Simulation summary

compound & space group & measured & functional & remark & bulk modulus [GPa] \\
\hline
CuHg$_2$GaTe$_4$ & I-42m & - & SevenNet-0 (machine-learned potential) & - & 41 \\
AgInHfS$_3$ & Cmcm & - & PBEsol & - & 55 \\
Mg$_4$La$_2$PdPt & Amm2 & - & HSE06 & - & 59 \\
AlNaFr$_{2}$Cl$_{6}$ & Fm-3m, No. 225 & - & PBEsol & - & 23 \\
NiPdAuZn$_3$ & I4/mmm & - & r2SCAN & - & 154 \\
PdPt$_3$Te$_5$Se$_3$ & R3 & - & PBEsol & doubtful: differences from other cells or methods may come from unequal k-meshes, smearings or other settings & 109 \\
Zr$_2$Ta$_3$C$_5$ & R-3m & - & PBEsol & - & 300 \\
ordered In$_{0.2}$Al$_{0.8}$P$_{0.2}$As$_{0.8}$ & Cm & - & PBEsol & - & 71 \\
AlB2-type ScZn$_2$ & - & - & PET-OMAD-S (machine-learned potential) & - & 81 \\
Sc$_4$ZrAg & P4/mmm & - & PET-OMat-S (machine-learned potential) & - & 63 \\
ordered Ta$_{0.5}$Nb$_{2.5}$W$_2$Mo$_2$ & Amm2 & - & PET-MAD-S 1.6 (machine-learned potential) & - & 164 \\
SrPtIn & P-62m & - & SevenNet-0 (machine-learned potential) & - & 68 \\
Nb$_7$WCo$_{16}$ & P-43m & - & SevenNet-l3i5 (machine-learned potential) & - & 218 \\
ordered CdSe$_{0.25}$Te$_{0.5}$S$_{0.25}$ & Pm & - & PBEsol & - & 47 \\
ordered Y$_3$As$_{0.5}$Sb$_{1.5}$Bi & C2 & - & SevenNet-l3i5 (machine-learned potential) & - & 59 \\
ScAlO$_3$ & P2$_1$/m & ScAlO3 (orthorhombic perovskite, Pnma): bulk modulus 232 GPa (298 K) & MACE-MPA-0 (machine-learned potential) & - & 141 \\
Mg$_3$LaAl$_8$ & P3m1 & - & SG4 & - & 67 \\
WRuCu$_2$Al$_6$ & Amm2 & - & PBEsol & - & 146 \\
ordered Zr$_{0.5}$Ti$_{0.5}$PtSi & R3m & - & PET-MAD-S 1.6 (machine-learned potential) & - & 171 \\
Sc$_3$InCr$_2$O$_{12}$ & Amm2 & - & PET-MAD-S 1.6 (machine-learned potential) & - & 153 \\
Zr4CO & P2/m & - & HSE06 & - & 150 \\
ordered Cd$_{0.8}$Zn$_{0.2}$S$_{0.8}$Te$_{0.2}$ & Imm2 & - & PET-OMat-S (machine-learned potential) & - & 51 \\
ordered Na$_{0.75}$Li$_{0.25}$BC & P-6m2 & - & r2SCAN & - & 146 \\
Fe$_2$RuSn$_3$ & Imma & - & PET-OMat-S (machine-learned potential) & - & 99 \\